Simulation summary

formula	system	theory	remark	result
pristine AlN(10-10)	surface Al atom (bonded to 3 N, and to C of the adsorbate; 0.2 Å above the adsorbate-free surface's top heavy atom) beside reacted SiMe4 (split into C3H9Si (on Al and N) and CH3 (on Al)), at a coverage of 1.08/nm²	HSE06 ΔSCF on r²SCAN+rVV10 geometries	its lab check passed, but had no case like this; other products may be lower	binding energy offset of the aluminum 2p3/2 photoemission peak from the substrate's own peak 0.34 eV
bare RuAl(110)	surface Al atom (bonded to 6 Ru and 4 Al, and to Cl of the adsorbate; level with the adsorbate-free surface's top heavy atom) beside reacted AlMe2Cl (split into C2H6Al (on Ru) and Cl (on Al and Ru)), coverage 1.00 per nm²	r²SCAN ΔSCF on r²SCAN+rVV10 geometries	its lab check passed, but had no case like this; other products may be lower	binding energy offset of the aluminum 2p3/2 photoemission peak from the substrate's own peak 0.79 eV; Al 2p3/2 initial-state shift vs. the substrate line 0.85 eV; final-state contribution to the Al 2p3/2 core-level shift relative to the substrate peak -0.06 eV
bare α-Al2O3(0001)	surface Al atom (bonded to 3 O, and to N of the adsorbate; 0.4 Å above the adsorbate-free surface's top heavy atom) beside reacted SiH3(NiPr2) (split into C6H16NSi (on Al and O) and H (on Al)), coverage 0.73 per nm²	HSE06 ΔSCF on r²SCAN+rVV10 geometries	its lab check passed, but had no case like this; other products may be lower	binding energy offset of the aluminum 2p3/2 photoemission peak from the substrate's own peak 0.34 eV
amorphous SiO2 surface at a coverage of 4.1 OH per nm²	Al atom (bonded to 3 N, and to O of the surface) of intact adsorbed Al(NMe2)3, at a coverage of 0.69/nm²	HSE06 ΔSCF on r²SCAN+rVV10 geometries	not checked against measurements; one small patch, and a learned potential made the glass; the surface is metastable, as it has a lower form; at best metastable, as a reacted form is lower	core-level Al 2p3/2 binding-energy shift (relative to Al bonded to 3 N in gaseous Al(NMe2)3) 0.69 eV
pristine NiAl(110)	surface Al atom (bonded to 6 Ni and 2 Al, and to N of the adsorbate; 0.4 Å above the adsorbate-free surface's top heavy atom; one of 2 alike) beside intact adsorbed Zr(NMe2)4, at a coverage of 1.08/nm²	PBEsol ΔSCF on r²SCAN+rVV10 geometries	its lab check passed, but had no case like this	binding energy offset of the aluminum 2p3/2 photoemission peak from the substrate's own peak 0.20 eV